Computed values

According to PET-OMat-S (machine-learned potential), Ta8Si7C (No. 225) has an energy of mixing from TaC and TaSi in the Fm-3m structure of 28.15 meV/atom, a Poisson's ratio (Hill average) of 0.366, a longitudinal speed of sound in a polycrystal of 4.723 km/s, a transverse speed of sound in a polycrystal of 2.171 km/s and an elastic Debye temperature of 286.1 K.